monoclinic Ga₂SeSTe [Cc] (+1.5% shear, axes [010] and [001]) was studied in DFT (r2SCAN), where its onset of strong absorption (10 per μm) equals 2.874 eV, its reflectance at 589 nm equals 23.59 %, its refractive index at 589 nm equals 2.889, its extinction coefficient at 589 nm equals 0.000, its refractive index at 193 nm equals 1.989 and its extinction coefficient at 193 nm equals 1.983.

Within mBEEF, trigonal ordered Sc₀.₁₂₅In₀.₇₅Ga₀.₁₂₅N [P3m1] is found to have an onset of strong absorption (10 per μm) of 2.418 eV, a reflectance at 589 nm of 20.04 %, a refractive index at 589 nm of 2.563, an extinction coefficient at 589 nm of 0.353, a refractive index at 193 nm of 1.987 and an extinction coefficient at 193 nm of 1.397.

Within MN12-SX, LiSeAsS [Cm] (+1% biaxial strain in the (100) plane) is found to have an onset of strong absorption (10 per μm) of 1.138 eV, a reflectance at 589 nm of 34.48 %, a refractive index at 589 nm of 2.679, an extinction coefficient at 589 nm of 1.680, a refractive index at 193 nm of 2.011 and an extinction coefficient at 193 nm of 1.360.

cubic CdSe [I4̄3m] was studied in evGW0@r2SCAN, where its onset of strong absorption (10 per μm) equals 3.080 eV, its reflectance at 589 nm equals 17.70 %, its refractive index at 589 nm equals 2.453, its extinction coefficient at 589 nm equals 0.011, its refractive index at 193 nm equals 2.037 and its extinction coefficient at 193 nm equals 1.781. Experiment gives CdSe (P63mc) a refractive index of 2.56 (low-intensity index).

Within hybrid DFT (HSE06), thortveitite-type Sc₂Ge₂O₇ [C2/m] (at 12 gigapascals) is found to have an onset of strong absorption (10 per μm) of 7.264 eV, a reflectance at 589 nm of 7.956 %, a refractive index at 589 nm of 1.786, an extinction coefficient at 589 nm of 0.000 and an extinction coefficient at 193 nm of 0.000. As measured, Sc2Ge2O7 (C2/m) at ambient pressure has a refractive index of 1.847.

Within DFT (r2SCAN), monoclinic ordered Y₃Sc₀.₅In₀.₅N₄ [P2/m] is found to have an onset of strong absorption (10 per μm) of 1.796 eV, a reflectance at 589 nm of 28.58 %, a refractive index at 589 nm of 3.107, an extinction coefficient at 589 nm of 0.731, a refractive index at 193 nm of 2.452 and an extinction coefficient at 193 nm of 1.403.

Within DFT (r2SCAN), Ge2SiN4 [I-42d] is found to have an onset of strong absorption (10 per μm) of 4.905 eV, a reflectance at 589 nm of 15.08 %, a refractive index at 589 nm of 2.270, an extinction coefficient at 589 nm of 0.000, a refractive index at 193 nm of 2.758 and an extinction coefficient at 193 nm of 0.801.

rhombohedral BaAl₂TiO₆ [R3̄] was studied in TASK, where its onset of strong absorption (10 per μm) equals 4.463 eV, its reflectance at 589 nm equals 8.358 %, its refractive index at 589 nm equals 1.813, its extinction coefficient at 589 nm equals 0.000, its refractive index at 193 nm equals 1.839 and its extinction coefficient at 193 nm equals 0.344.

chalcopyrite CuBSe2 [I-42d] (-4.5% biaxial strain in the (001) plane) was studied in SOGGA11-X, where its onset of strong absorption (10 per μm) equals 5.151 eV, its reflectance at 589 nm equals 20.25 %, its refractive index at 589 nm equals 2.637, its extinction coefficient at 589 nm equals 0.000, its refractive index at 193 nm equals 3.122 and its extinction coefficient at 193 nm equals 1.414.

Au2CdSiS3Se [Cm] was studied in r2SCANh, where its onset of strong absorption (10 per μm) equals 3.171 eV, its reflectance at 589 nm equals 23.50 %, its refractive index at 589 nm equals 2.881, its extinction coefficient at 589 nm equals 0.037, its refractive index at 193 nm equals 2.160 and its extinction coefficient at 193 nm equals 1.586.

Within DFT (r2SCAN), LaMoN3 [Ama2] (on the lattice of YMoN3) is found to have an onset of strong absorption (10 per μm) of 2.361 eV, a reflectance at 589 nm of 29.73 %, a refractive index at 589 nm of 3.390, an extinction coefficient at 589 nm of 0.161, a refractive index at 193 nm of 1.975 and an extinction coefficient at 193 nm of 1.585.

tetragonal CuAl₃In₂Se₈ [P4̄] was studied in HLE16, where its onset of strong absorption (10 per μm) equals 2.988 eV, its reflectance at 589 nm equals 20.02 %, its refractive index at 589 nm equals 2.609, its extinction coefficient at 589 nm equals 0.153, its refractive index at 193 nm equals 2.416 and its extinction coefficient at 193 nm equals 1.431.

Within mBJ, trigonal SiC [P3m1] (+2.25% shear, axes [112̄0] and [0001]) is found to have an onset of strong absorption (10 per μm) of 5.567 eV, a reflectance at 589 nm of 18.65 %, a refractive index at 589 nm of 2.521, an extinction coefficient at 589 nm of 0.000, a refractive index at 193 nm of 3.818 and an extinction coefficient at 193 nm of 0.725. As measured, unstrained SiC (phase not stated) has a refractive index of 2.65 (visible).

Within DFT (PBEsol), SrCuSeF [P4/nmm] (+0.75% biaxial strain in the (001) plane) is found to have an onset of strong absorption (10 per μm) of 2.465 eV, a reflectance at 589 nm of 24.87 %, a refractive index at 589 nm of 2.960, an extinction coefficient at 589 nm of 0.282, a refractive index at 193 nm of 2.240 and an extinction coefficient at 193 nm of 2.159.

hexagonal ordered Cs₀.₅Rb₀.₅LaO₂ [P6̄m2] ([11̄00] axis strained uniaxially by -2%) was studied in DFT (PBEsol), where its onset of strong absorption (10 per μm) equals 4.163 eV, its reflectance at 589 nm equals 13.29 %, its refractive index at 589 nm equals 2.147, its extinction coefficient at 589 nm equals 0.000, its refractive index at 193 nm equals 2.163 and its extinction coefficient at 193 nm equals 1.060.

Within hybrid DFT (HSE06), rhombohedral La₂FeRhO₆ [R3̄] is found to have an onset of strong absorption (10 per μm) of 2.670 eV, a reflectance at 589 nm of 21.70 %, a refractive index at 589 nm of 2.744, an extinction coefficient at 589 nm of 0.000, a refractive index at 193 nm of 2.043 and an extinction coefficient at 193 nm of 0.816.